Calculated properties

Formula  Case  Method  Remark  Segregation energy from a substitutional site in bulk MoSi2 (negative if bound) [eV]
S substituting on the Si site at the (211) twin interface in C11b-type MoSi2  segregation site: most open Si, boundary area per solute atom = 0.85 nm²  r²SCAN  not checked against measurements  -0.74
B substituting for Si at the coincidence interface of tetragonal MoSi2(110) with Ru(0001)  substitution at the most open Si site, coverage one solute per 1.24 nm², 7:19 surface-cell coincidence, twist 4.2°, Ru strained 1.6%/1.3%  r²SCAN  not checked against measurements; an idealized interface, with no sites tried inside the Ru  0.23